{"formula": "gaseous GeF(OH)2", "case": "name: fluorodihydroxogermanium", "xc": "binary-encounter-Bethe (BEB) theory on Hartree-Fock orbitals with an ωB97M-V threshold", "remark": "not checked against measurements", "peak total electron-impact ionisation cross-section [Å²]": 6.95, "electron impact energy at maximum σ_ion [eV]": 96}
{"formula": "gaseous (CH2SiCl2)2", "case": "name: 1,1,3,3-tetrachloro-1,3-disilacyclobutane", "xc": "binary-encounter-Bethe (BEB) theory on Hartree-Fock orbitals with an ωB97M-V threshold", "peak total electron-impact ionisation cross-section [Å²]": 21.6}
{"formula": "gaseous WOCl4(NCMe)", "case": "name: (acetonitrile)tetrachlorooxotungsten", "xc": "binary-encounter-Bethe (BEB) theory on Hartree-Fock orbitals with an ωB97M-V threshold", "remark": "not checked against measurements; Hartree-Fock's electronic state may differ from DFT's", "peak total electron-impact ionisation cross-section [Å²]": 22.7, "electron impact energy at maximum σ_ion [eV]": 77}
{"formula": "gaseous CF2Br2", "case": "name: dibromodifluoromethane", "xc": "binary-encounter-Bethe (BEB) theory on Hartree-Fock orbitals with an ωB97M-V threshold", "remark": "not checked against measurements", "peak total electron-impact ionisation cross-section [Å²]": 10.3, "electron impact energy at maximum σ_ion [eV]": 80}
{"formula": "gaseous IrHF2", "case": "name: difluorohydridoiridium", "xc": "binary-encounter-Bethe (BEB) theory on Hartree-Fock orbitals with an ωB97M-V threshold", "remark": "not checked against measurements; Hartree-Fock's electronic state may differ from DFT's", "peak total electron-impact ionisation cross-section [Å²]": 6.97, "electron impact energy at maximum σ_ion [eV]": 100}
{"formula": "gaseous MoI4", "case": "name: molybdenum tetraiodide", "xc": "binary-encounter-Bethe (BEB) theory on Hartree-Fock orbitals with an ωB97M-V threshold", "remark": "not checked against measurements; its ionization threshold is unsure; Hartree-Fock's electronic state may differ from DFT's", "peak total electron-impact ionisation cross-section [Å²]": 24.3, "electron impact energy at maximum σ_ion [eV]": 56}
{"formula": "gaseous Pd(allyl)H", "case": "name: (allyl)hydridopalladium", "xc": "binary-encounter-Bethe (BEB) theory on Hartree-Fock orbitals with an ωB97M-V threshold", "remark": "not checked against measurements; Hartree-Fock's electronic state may differ from DFT's", "peak total electron-impact ionisation cross-section [Å²]": 13.1, "electron impact energy at maximum σ_ion [eV]": 78}
{"formula": "gaseous AlH(SH)", "case": "name: hydrido(sulfanyl)aluminium", "xc": "binary-encounter-Bethe (BEB) theory on Hartree-Fock orbitals with an ωB97M-V threshold", "remark": "not checked against measurements", "peak total electron-impact ionisation cross-section [Å²]": 8.14, "electron impact energy at maximum σ_ion [eV]": 54}
{"formula": "gaseous WF3Cl3", "case": "name: trichlorotrifluorotungsten", "xc": "binary-encounter-Bethe (BEB) theory on Hartree-Fock orbitals with an ωB97M-V threshold", "remark": "not checked against measurements; Hartree-Fock's electronic state may differ from DFT's", "peak total electron-impact ionisation cross-section [Å²]": 14.1, "electron impact energy at maximum σ_ion [eV]": 90}
{"formula": "gaseous SbH2(NEtMe)", "case": "name: (ethylmethylamido)dihydridoantimony", "xc": "binary-encounter-Bethe (BEB) theory on Hartree-Fock orbitals with an ωB97M-V threshold", "remark": "not checked against measurements", "peak total electron-impact ionisation cross-section [Å²]": 15.8, "electron impact energy at maximum σ_ion [eV]": 68}
{"formula": "gaseous SeOBr", "case": "name: bromooxoselenium", "xc": "binary-encounter-Bethe (BEB) theory on Hartree-Fock orbitals with an ωB97M-V threshold", "remark": "not checked against measurements", "peak total electron-impact ionisation cross-section [Å²]": 8.47, "electron impact energy at maximum σ_ion [eV]": 70}
{"formula": "gaseous FeI", "case": "name: iron monoiodide", "xc": "binary-encounter-Bethe (BEB) theory on Hartree-Fock orbitals with an ωB97M-V threshold", "remark": "not checked against measurements; Hartree-Fock's electronic state may differ from DFT's; a ground state's spin is unsure", "peak total electron-impact ionisation cross-section [Å²]": 9.45, "electron impact energy at maximum σ_ion [eV]": 52}
{"formula": "gaseous Ge(SiH3)4", "case": "name: tetrakis(silyl)germane", "xc": "binary-encounter-Bethe (BEB) theory on Hartree-Fock orbitals with an ωB97M-V threshold", "remark": "not checked against measurements", "peak total electron-impact ionisation cross-section [Å²]": 21.7, "electron impact energy at maximum σ_ion [eV]": 58}
{"formula": "gaseous NbO(OMe)2", "case": "name: dimethoxooxoniobium", "xc": "binary-encounter-Bethe (BEB) theory on Hartree-Fock orbitals with an ωB97M-V threshold", "remark": "not checked against measurements; Hartree-Fock's electronic state may differ from DFT's", "peak total electron-impact ionisation cross-section [Å²]": 13.9, "electron impact energy at maximum σ_ion [eV]": 87}
{"formula": "gaseous Mo(NtBu)Br", "case": "name: bromo(tert-butylimido)molybdenum", "xc": "binary-encounter-Bethe (BEB) theory on Hartree-Fock orbitals with an ωB97M-V threshold", "remark": "not checked against measurements; Hartree-Fock's electronic state may differ from DFT's", "peak total electron-impact ionisation cross-section [Å²]": 20.6, "electron impact energy at maximum σ_ion [eV]": 72}
{"formula": "gaseous CH2FCHF2", "case": "name: 1,1,2-trifluoroethane", "xc": "binary-encounter-Bethe (BEB) theory on Hartree-Fock orbitals with an ωB97M-V threshold", "remark": "its ionization threshold is unsure", "peak total electron-impact ionisation cross-section [Å²]": 6.86}
{"formula": "gaseous MoOCl(OtBu)", "case": "name: (tert-butoxo)chlorooxomolybdenum", "xc": "binary-encounter-Bethe (BEB) theory on Hartree-Fock orbitals with an ωB97M-V threshold", "remark": "not checked against measurements; Hartree-Fock's electronic state may differ from DFT's", "peak total electron-impact ionisation cross-section [Å²]": 19.4, "electron impact energy at maximum σ_ion [eV]": 82}
{"formula": "gaseous BaO", "case": "name: barium monoxide", "xc": "binary-encounter-Bethe (BEB) theory on Hartree-Fock orbitals with an ωB97M-V threshold", "remark": "not checked against measurements; too low, as an outer core shell is left out", "peak total electron-impact ionisation cross-section [Å²]": 8.82, "electron impact energy at maximum σ_ion [eV]": 52}
{"formula": "gaseous pyrrolidine", "xc": "binary-encounter-Bethe (BEB) theory on Hartree-Fock orbitals with an ωB97M-V threshold", "peak total electron-impact ionisation cross-section [Å²]": 12.4}
{"formula": "gaseous tBuSH", "case": "name: tert-butanethiol", "xc": "binary-encounter-Bethe (BEB) theory on Hartree-Fock orbitals with an ωB97M-V threshold", "peak total electron-impact ionisation cross-section [Å²]": 14.5}
{"formula": "gaseous ScF3", "case": "name: scandium trifluoride", "xc": "binary-encounter-Bethe (BEB) theory on Hartree-Fock orbitals with an ωB97M-V threshold", "remark": "not checked against measurements; Hartree-Fock's electronic state may differ from DFT's", "peak total electron-impact ionisation cross-section [Å²]": 5.76, "electron impact energy at maximum σ_ion [eV]": 120}
{"formula": "gaseous AsH2(SH)", "case": "name: (sulfanyl)arsine", "xc": "binary-encounter-Bethe (BEB) theory on Hartree-Fock orbitals with an ωB97M-V threshold", "remark": "not checked against measurements", "peak total electron-impact ionisation cross-section [Å²]": 9.11, "electron impact energy at maximum σ_ion [eV]": 58}
{"formula": "gaseous POF", "case": "name: fluorooxophosphorus", "xc": "binary-encounter-Bethe (BEB) theory on Hartree-Fock orbitals with an ωB97M-V threshold", "remark": "not checked against measurements", "peak total electron-impact ionisation cross-section [Å²]": 4.80, "electron impact energy at maximum σ_ion [eV]": 96}
{"formula": "gaseous SiH3(NHtBu)", "case": "name: (tert-butylamino)silane", "xc": "binary-encounter-Bethe (BEB) theory on Hartree-Fock orbitals with an ωB97M-V threshold", "remark": "not checked against measurements", "peak total electron-impact ionisation cross-section [Å²]": 16.8, "electron impact energy at maximum σ_ion [eV]": 74}
{"formula": "gaseous SiMe3(OCH2CF3)", "case": "name: trimethyl(2,2,2-trifluoroethoxy)silane", "xc": "binary-encounter-Bethe (BEB) theory on Hartree-Fock orbitals with an ωB97M-V threshold", "remark": "not checked against measurements", "peak total electron-impact ionisation cross-section [Å²]": 18.6, "electron impact energy at maximum σ_ion [eV]": 88}
{"formula": "gaseous RuH2Cl2", "case": "name: dichlorodihydridoruthenium", "xc": "binary-encounter-Bethe (BEB) theory on Hartree-Fock orbitals with an ωB97M-V threshold", "remark": "not checked against measurements; Hartree-Fock's electronic state may differ from DFT's", "peak total electron-impact ionisation cross-section [Å²]": 11.5, "electron impact energy at maximum σ_ion [eV]": 74}
{"formula": "gaseous P(CF3)3", "case": "name: tris(trifluoromethyl)phosphine", "xc": "binary-encounter-Bethe (BEB) theory on Hartree-Fock orbitals with an ωB97M-V threshold", "remark": "not checked against measurements", "peak total electron-impact ionisation cross-section [Å²]": 14.3, "electron impact energy at maximum σ_ion [eV]": 120}
{"formula": "gaseous CoF4", "case": "name: cobalt tetrafluoride", "xc": "binary-encounter-Bethe (BEB) theory on Hartree-Fock orbitals with an ωB97M-V threshold", "remark": "not checked against measurements; Hartree-Fock's electronic state may differ from DFT's", "peak total electron-impact ionisation cross-section [Å²]": 6.22, "electron impact energy at maximum σ_ion [eV]": 131}
{"formula": "gaseous GeI", "case": "name: iodogermylidyne radical", "xc": "binary-encounter-Bethe (BEB) theory on Hartree-Fock orbitals with an ωB97M-V threshold", "remark": "not checked against measurements", "peak total electron-impact ionisation cross-section [Å²]": 9.80, "electron impact energy at maximum σ_ion [eV]": 49}
{"formula": "gaseous V(OMe)2", "case": "name: dimethoxovanadium", "xc": "binary-encounter-Bethe (BEB) theory on Hartree-Fock orbitals with an ωB97M-V threshold", "remark": "not checked against measurements; Hartree-Fock's electronic state may differ from DFT's", "peak total electron-impact ionisation cross-section [Å²]": 12.3, "electron impact energy at maximum σ_ion [eV]": 86}
{"formula": "gaseous SnMe(NH2)3", "case": "name: triamido(methyl)tin", "xc": "binary-encounter-Bethe (BEB) theory on Hartree-Fock orbitals with an ωB97M-V threshold", "remark": "not checked against measurements", "peak total electron-impact ionisation cross-section [Å²]": 14.3, "electron impact energy at maximum σ_ion [eV]": 74}
{"formula": "gaseous Mo(iPrCp)2H2", "case": "name: dihydridobis(isopropylcyclopentadienyl)molybdenum", "xc": "binary-encounter-Bethe (BEB) theory on Hartree-Fock orbitals with an ωB97M-V threshold", "remark": "not checked against measurements; Hartree-Fock's electronic state may differ from DFT's", "peak total electron-impact ionisation cross-section [Å²]": 44.0, "electron impact energy at maximum σ_ion [eV]": 72}